Task: estimate the r2SCAN meta-GGA result for Au4 Br1 Cl1 Rb6 in No. 139.
Answer: hole mass (harmonic mean over directions) 0.332 m_e

Q: What does GGA-PBEsol give for K4 Sb2 Zn1 in No. 166 (remark: doubtful)?
A: The hole mass (harmonic mean over directions) is 1.622 m_e.

Q: What does GGA-PBEsol give for Bi1 Br6 Li2 Na1 in No. 146?
A: The hole mass (harmonic mean over directions) is 1.553 m_e, the shear modulus (Hill average) is 8.79 GPa, the Young's modulus (Hill average) is 23.10 GPa, the elastic constant C11 is 33.48 GPa and the elastic constant C12 is 16.51 GPa.

Task: estimate the GLLB-SC result for Pt1 Se1 Sr2 in No. 123.
Answer: hole mass (harmonic mean over directions) 0.665 m_e

Q: What does DFT-LDA give for Cd2 Se1 Te3 Zn2 in No. 115?
A: The hole mass (harmonic mean over directions) is 0.145 m_e, the shear modulus (Hill average) is 19.64 GPa, the Young's modulus (Hill average) is 52.47 GPa, the elastic constant C11 is 84.68 GPa and the elastic constant C12 is 29.61 GPa.

Q: What does DFT-LDA give for Be1 Cd2 Se4 Zn1 in No. 111?
A: The hole mass (harmonic mean over directions) is 0.238 m_e.

Q: What does MS0 give for O4 Sn3 Zn1 in No. 38?
A: The hole mass (harmonic mean over directions) is 0.702 m_e.

Q: What does rSCAN give for Al4PAs3 in P-4m2?
A: The hole mass (harmonic mean over directions) is 0.287 m_e.

Task: estimate the MS0 result for Al3 As1 P2 in No. 44.
Answer: hole mass (harmonic mean over directions) 0.380 m_e

Q: What does r2SCAN meta-GGA give for La1 Se4 Y1 in No. 12 (remark: doubtful)?
A: The hole mass (harmonic mean over directions) is 0.819 m_e.

Q: What does r2SCAN+SOC give for C7 Ge5 Ti2 in No. 160?
A: The hole mass (harmonic mean over directions) is 0.521 m_e.

Task: estimate the TASK result for Pb4SnS3TeSe in Imm2 (remark: doubtful: the cells may differ in a second way, such as a distortion that only some of them made, so their differences needn't come from the stated change).
Answer: hole mass (harmonic mean over directions) 0.170 m_e

Q: What does HISS give for As1 P3 Sn2 Zn2 in No. 5?
A: The hole mass (harmonic mean over directions) is 0.196 m_e.

Task: estimate the r2SCAN meta-GGA result for Cd2 In1 Li1 Se2 Te2 in No. 42.
Answer: hole mass (harmonic mean over directions) 0.354 m_e, highest zone-centre vibration of the computed cell 309.0 cm⁻¹ and energy of mixing from LiCd2InTe4 and LiCd2InSe4 in the I-42m structure 12.39 meV/atom

Q: What does AM05 give for Br2 Cd2 Cl4 Cs1 K1 in No. 139?
A: The hole mass (harmonic mean over directions) is 0.524 m_e.

Task: estimate the vdW-DF result for Au1 Lu1 S3 Sr1 in No. 63.
Answer: hole mass (harmonic mean over directions) 0.621 m_e